Computed values

## non-crystalline InGaZnO4 formed by cooling at 270 kelvin per picosecond, O atom (bonded to 1 In, 1 Ga and 1 Zn at 1.83 to 2.04 Å), quenched sample no. 3, free of defects
HSE06 on r2SCAN geometries results
remark: such values missed their lab check; a learned potential made the glass
quadrupole coupling C_Q of ¹⁷O: 6.25 MHz